r2SCAN+rVV10 predicts that CaCdI4 in P2/m has a conduction-band density of states effective mass of 1.25 m_0, an effective electron mass mn* in the direction of lowest mass of 0.36 m_0, an electron effective mass in the heaviest direction of 5.26 m_0, an energy separation to the next conduction band at the CBM of 2.04 eV, a hole density-of-states effective mass of 2.60 m_0 and a mh* along the lightest direction of 0.61 m_0. r2SCAN meta-GGA gives chalcopyrite-type copper iron selenide a conduction-band density of states effective mass of 2.16 m_0, an effective electron mass mn* in the direction of lowest mass of 1.71 m_0, an electron effective mass in the heaviest direction of 1.97 m_0, an energy separation to the next conduction band at the CBM of 0.17 eV, a hole density-of-states effective mass of 1.35 m_0 and a mh* along the lightest direction of 0.67 m_0. r2SCAN+D4 gives orthorhombic LiCuWSe4 in I222, orthorhombic a conduction-band density of states effective mass of 1.05 m_0, a closest approach in energy of the next band to the lowest conduction band in the vicinity of the CBM of 0.41 eV, an effective electron mass mn* in the direction of lowest mass of 0.80 m_0, an electron effective mass in the heaviest direction of 1.66 m_0, an energy separation to the next conduction band at the CBM of 0.46 eV and a hole density-of-states effective mass of 5.20 m_0. r2SCAN meta-GGA predicts that Li2Sn2O5 in C2/m has a conduction-band density of states effective mass of 0.41 m_0, an effective electron mass mn* in the direction of lowest mass of 0.36 m_0, an electron effective mass in the heaviest direction of 0.56 m_0, an energy separation to the next conduction band at the CBM of 3.13 eV, a hole density-of-states effective mass of 9.36 m_0 and a mh* along the lightest direction of 1.33 m_0. r2SCAN+rVV10 predicts that rhombohedral AlGeTe in R-3m, rhombohedral has a conduction-band density of states effective mass of 0.14 m_0, an effective electron mass mn* in the direction of lowest mass of 0.08 m_0, an electron effective mass in the heaviest direction of 0.47 m_0, an energy separation to the next conduction band at the CBM of 1.17 eV, a hole density-of-states effective mass of 0.54 m_0 and a mh* along the lightest direction of 0.15 m_0. r2SCAN+rVV10 gives cubic ScIn2GaCl6 in Fm-3m, cubic a conduction-band density of states effective mass of 1.66 m_0, an effective electron mass mn* in the direction of lowest mass of 0.69 m_0, an electron effective mass in the heaviest direction of 0.69 m_0, an energy separation to the next conduction band at the CBM of 0.41 eV, a hole density-of-states effective mass of 1.50 m_0 and a mh* along the lightest direction of 0.64 m_0. r2SCAN meta-GGA gives Lu2O2S in P-3m1 a conduction-band density of states effective mass of 1.17 m_0, an effective electron mass mn* in the direction of lowest mass of 0.62 m_0, an electron effective mass in the heaviest direction of 0.78 m_0, an energy separation to the next conduction band at the CBM of 2.65 eV, a hole density-of-states effective mass of 2.95 m_0 and a mh* along the lightest direction of 0.69 m_0. r2SCAN+rVV10 gives Tl2TeCl6 in Fm-3m a conduction-band density of states effective mass of 1.40 m_0, an effective electron mass mn* in the direction of lowest mass of 0.54 m_0, an electron effective mass in the heaviest direction of 0.54 m_0, an energy separation to the next conduction band at the CBM of 1.22 eV, a hole density-of-states effective mass of 9.62 m_0 and a mh* along the lightest direction of 2.85 m_0.